Simulation summary

DFT (r2SCAN) run on cubic TiVMoCu (F-43m, no. 216) finished: ρ(300 K) = 38 uOhm cm
DFT (PBEsol) run on Ta4NbMoC3 (P3m1) finished: ρ(300 K) = 18 uOhm cm
DFT (PBEsol) run on tetragonal TiNb5Sb2 (P-4m2, no. 115) (remark: doubtful) finished: ρ(300 K) = 123 uOhm cm
DFT (PBEsol) run on orthorhombic TaNbVN3 (Amm2, no. 38) (remark: doubtful) finished: ρ(300 K) = 41 uOhm cm
DFT (r2SCAN) run on tetragonal SrNiGe (P4/nmm, no. 129) finished: ρ(300 K) = 58 uOhm cm
DFT (PBEsol) run on triclinic RuAl7 (P-1, no. 2) finished: ρ(300 K) = 32 uOhm cm
DFT (PBEsol) run on ScNi4Ga (Cmmm) finished: ρ(300 K) = 14 uOhm cm
DFT (PBEsol) run on hexagonal Hf4AuGeN2 (P-6m2, no. 187) finished: ρ(300 K) = 31 uOhm cm
DFT (PBEsol) run on Zr3In (Pm-3n) finished: ρ(300 K) = 50 uOhm cm
DFT (r2SCAN) run on hexagonal SrZn2Ga3 (P6/mmm, no. 191) finished: ρ(300 K) = 14 uOhm cm
DFT (r2SCAN) run on HfCo2B2 (I4/mmm) finished: ρ(300 K) = 8 uOhm cm
DFT (r2SCAN) run on hexagonal Ti3AgN (P6_3/mmc, no. 194) finished: ρ(300 K) = 87 uOhm cm
DFT (PBEsol) run on orthorhombic HfTaGa (Fmmm, no. 69) finished: ρ(300 K) = 29 uOhm cm
DFT (PBEsol) run on rhombohedral Ga2NP (R3m, no. 160), uniaxial strain ∥ [1-100]: -1% (remark: doubtful) finished: ρ(300 K) = 49 uOhm cm
DFT (r2SCAN) run on tetragonal CaCu2SiAs (I4mm, no. 107), lattice parameters set to CaPd2SiAs values finished: ρ(300 K) = 19 uOhm cm
DFT (PBEsol) run on BaAu2P4 (I4/mmm) finished: ρ(300 K) = 181 uOhm cm